DFT results

Calculations on the Fd-3m silicon host with beryllium impurities at 3.12% occupancy of the Si site (1.5×10²¹ cm⁻³) (neutral dopants on a regular lattice, r2SCAN cell of the dopant-free crystal, SOC off) with TASK on r2SCAN geometries (remark: not checked against measurements) yield a shift on doping of the lowest level into which the valence band edge splits of -0.916 eV, a spectral weight of the lowest level into which the valence band edge splits of 8 %, a shift on doping of the second-lowest level into which the valence band edge splits of 0.370 eV and a spectral weight of the second-lowest level into which the valence band edge splits of 91 %.
With LAK on r2SCAN geometries, we obtain for Fd-3m diamond containing 5.5×10²¹ cm⁻³ of substitutional Ga (3.12% of all C sites) (neutral dopants on a regular lattice, r2SCAN cell of the dopant-free crystal, SOC off) (remark: not checked against measurements; its carriers are neither clearly free nor bound; the valence band edge is ill-defined) a shift on doping of the lowest level into which the valence band edge splits of -1.483 eV, a spectral weight of the lowest level into which the valence band edge splits of 30 %, a shift on doping of the second-lowest level into which the valence band edge splits of 1.011 eV and a spectral weight of the second-lowest level into which the valence band edge splits of 63 %.
Calculations on 2H-WS$_2$:Ru (P63/mmc, [Ru] = 7.7×10²⁰ cm⁻³, 4.17% of W sites) (3D bulk layered phase, charge-neutral ordered dopants, undoped r2SCAN+rVV10 cell, mm2 dopant site, no spin-orbit) with TASK on r2SCAN+rVV10 geometries (remark: not checked against measurements; another form is close in energy, and other methods may prefer it; the valence band edge is ill-defined) yield a shift on doping of the lowest level into which the valence band edge splits of -0.146 eV, a spectral weight of the lowest level into which the valence band edge splits of 73 %, a shift on doping of the second-lowest level into which the valence band edge splits of 0.244 eV and a spectral weight of the second-lowest level into which the valence band edge splits of 21 %.
Calculations on wurtzite CdS (P63mc) with Ga on 1.39% of the Cd sites (2.8×10²⁰ cm⁻³) (periodic array of neutral dopants, at the undoped r2SCAN+rVV10 lattice, no spin-orbit coupling) with TASK on r2SCAN geometries (remark: not checked against measurements) yield a shift on doping of the lowest level into which the valence band edge splits of -0.262 eV, a spectral weight of the lowest level into which the valence band edge splits of 8 %, a shift on doping of the second-lowest level into which the valence band edge splits of -0.003 eV and a spectral weight of the second-lowest level into which the valence band edge splits of 90 %.